r2SCAN+D3(BJ) gives neutral hydrogen in an interstitial position (Hᵢ) in orthorhombic ordered Cs₀.₅Na₀.₅C (Pbcm) (32-atom supercell, elemental reference states) a defect formation energy of 1.60 eV. r2SCAN predicts that a neutral vacant fluorine site (Va_{F}) in trigonal BaV₂F₆ (P3̄1m) (27-atom supercell, elemental reference states) (remark: not the ground state) has a defect formation energy of 6.13 eV.